NaFeCl$_{14}$ in P1 | r2SCAN+rVV10 | electron DOS effective mass: 9.5 m_0 | N$_{c}$ at room temperature: 7.3e+20 cm⁻³ | spacing of the two lowest conduction bands in the spin channel of the CBM: 0.18 eV | valence-band hole effective mass: 7.4 m_0 | valence band DOS mass: 5.6 m_0 | hole effective density of states (Nv) at room temperature: 3.4e+20 cm⁻³
RbTl(SH)$_{2}$ in I4/m | DFT-r2SCAN | electron DOS effective mass: 0.32 m_0 | N$_{c}$ at room temperature: 4.5e+18 cm⁻³ | E$_{CB2}$ − E$_{CB1}$: 0.92 eV | valence-band hole effective mass: 1.0 m_0 | valence band DOS mass: 1.2 m_0 | hole effective density of states (Nv) at room temperature: 3.3e+19 cm⁻³
AlCrUO$_{6}$ in P$\bar{3}$1c | r2SCAN+U | electron DOS effective mass: 23 m_0 | N$_{c}$ at room temperature: 2.8e+21 cm⁻³ | spacing of the two lowest conduction bands in the spin channel of the CBM: 0.00 eV | separation between E$_{c}$↑ and E$_{c}$↓: 0.09 eV | valence-band hole effective mass: 4.9 m_0 | valence band DOS mass: 8.1 m_0
K$_{2}$Li$_{2}$SrF$_{7}$ in C2/m | DFT-r2SCAN | electron DOS effective mass: 10 m_0 | N$_{c}$ at room temperature: 8.2e+20 cm⁻³ | valence-band hole effective mass: 7.8 m_0 | valence band DOS mass: 13 m_0 | hole effective density of states (Nv) at room temperature: 1.1e+21 cm⁻³ | VB1–VB2 splitting in the spin channel of the VBM: 0.00 eV
Ce$_{2}$SnAt$_{2}$ in R$\bar{3}$m | r2SCAN+rVV10 | electron DOS effective mass: 2.5 m_0 | N$_{c}$ at room temperature: 1e+20 cm⁻³ | spacing of the two lowest conduction bands in the spin channel of the CBM: 0.00 eV | valence band DOS mass: 25 m_0 | hole effective density of states (Nv) at room temperature: 3.2e+21 cm⁻³ | VB1–VB2 splitting in the spin channel of the VBM: 0.00 eV
K$_{3}$OCl in Pnma | r2SCAN+rVV10 | electron DOS effective mass: 0.44 m_0 | N$_{c}$ at room temperature: 7.2e+18 cm⁻³ | E$_{CB2}$ − E$_{CB1}$: 1.32 eV | valence-band hole effective mass: 2.6 m_0 | valence band DOS mass: 6.3 m_0 | hole effective density of states (Nv) at room temperature: 3.9e+20 cm⁻³
BaFeF$_{6}$ in I4/mmm | r2SCAN+U | electron DOS effective mass: 1.6 m_0 | N$_{c}$ at room temperature: 4.9e+19 cm⁻³ | separation between E$_{c}$↑ and E$_{c}$↓: 2.01 eV | valence-band hole effective mass: 1.5 m_0 | valence band DOS mass: 4.5 m_0 | hole effective density of states (Nv) at room temperature: 2.4e+20 cm⁻³
K$_{2}$WO$_{3}$S in C2/m | DFT-r2SCAN | electron DOS effective mass: 3.3 m_0 | N$_{c}$ at room temperature: 1.5e+20 cm⁻³ | E$_{CB2}$ − E$_{CB1}$: 0.05 eV | valence-band hole effective mass: 4.1 m_0 | valence band DOS mass: 6.2 m_0 | hole effective density of states (Nv) at room temperature: 3.9e+20 cm⁻³
C$_{26}$H$_{36}$Al$_{2}$Cl$_{6}$N$_{2}$ in P$\bar{1}$ | r2SCAN+rVV10 | electron DOS effective mass: 14 m_0 | N$_{c}$ at room temperature: 1.4e+21 cm⁻³ | E$_{CB2}$ − E$_{CB1}$: 3.29 eV | valence-band hole effective mass: 20 m_0 | valence band DOS mass: 8.0 m_0 | hole effective density of states (Nv) at room temperature: 5.7e+20 cm⁻³
Pb4Te2SeS in P2/m | r2SCAN+rVV10 | electron DOS effective mass: 0.28 m_0 | N$_{c}$ at room temperature: 3.7e+18 cm⁻³ | E$_{CB2}$ − E$_{CB1}$: 0.03 eV | valence-band hole effective mass: 0.16 m_0 | valence band DOS mass: 0.24 m_0 | hole effective density of states (Nv) at room temperature: 3e+18 cm⁻³
TiIrZnGa in F$\bar{4}$3m | DFT-r2SCAN | electron DOS effective mass: 3.5 m_0 | N$_{c}$ at room temperature: 1.7e+20 cm⁻³ | E$_{CB2}$ − E$_{CB1}$: 0.52 eV | valence-band hole effective mass: 0.72 m_0 | valence band DOS mass: 3.3 m_0 | hole effective density of states (Nv) at room temperature: 1.5e+20 cm⁻³
Na$_{3}$Np$_{2}$MoN$_{6}$ in C2/m | DFT-r2SCAN | electron DOS effective mass: 7.1 m_0 | N$_{c}$ at room temperature: 4.8e+20 cm⁻³ | spacing of the two lowest conduction bands in the spin channel of the CBM: 0.04 eV | valence-band hole effective mass: 0.43 m_0 | valence band DOS mass: 4.7 m_0 | hole effective density of states (Nv) at room temperature: 2.5e+20 cm⁻³